We ran PBE on tetragonal perovskite CsAgF₃ and found that its DOS near EF (about ±0.2 eV) is 0.225 states/eV per atom. When PdNi in Pmmn is calculated with PBEsol, the DOS near EF (about ±0.2 eV) is 1.582 states/eV per atom, the Fermi velocity averaged over the Fermi surface is 2.306 10⁵ m/s, the degree of spin polarisation around EF is -78.04 %, the maximum local spin moment is 0.784 μ_B, the intraband plasma frequency ωp (isotropic average) is 6.099 eV and the product of resistivity and electron mean free path, averaged over directions is 5.680 10⁻¹⁶ Ω m². We ran PBE on Cr₂CN in #187 (biaxial ε∥ = +1.2%, (101̄0) plane) and found that its DOS near EF (about ±0.2 eV) is 0.468 states/eV per atom. When RhCo₂Ni in #156 is calculated with r2SCAN, the DOS near EF (about ±0.2 eV) is 0.838 states/eV per atom, the Fermi velocity averaged over the Fermi surface is 3.470 10⁵ m/s, the degree of spin polarisation around EF is -61.08 % and the maximum local spin moment is 1.980 μ_B. We ran PBEsol on TiMoC in #156 (+1% [0001] uniaxial strain) and found that its DOS near EF (about ±0.2 eV) is 0.612 states/eV per atom, its Fermi velocity averaged over the Fermi surface is 1.996 10⁵ m/s, its strain energy is 1.249 meV per atom and its σ (uniaxial, tension positive) is 3.650 GPa. We ran PBE on MnP-type NiSi in Pnma (at 20 GPa) and found that its DOS near EF (about ±0.2 eV) is 0.216 states/eV per atom. We ran PBE+D3(BJ) on SbIn in #12 and found that its DOS near EF (about ±0.2 eV) is 0.521 states/eV per atom and its Fermi velocity averaged over the Fermi surface is 11.65 10⁵ m/s. We ran r2SCAN on hcp Sr in P63/mmc and found that its DOS near EF (about ±0.2 eV) is 1.264 states/eV per atom and its Fermi velocity averaged over the Fermi surface is 3.344 10⁵ m/s.